First-principles data

formula & case & theory & d_mean(Ga) inside a domain [angstrom] & l_av(Ga), domain wall [angstrom] & average Ga bond length in the activated state for wall propagation [angstrom] \\
\hline
(10-10)-plane 180° domain wall of wz-GaN & zigzag inversion domain boundary of IDB* type, (0001) biaxial strain of +3% & r2SCAN+rVV10 & 1.974 & 1.971 & 1.987 \\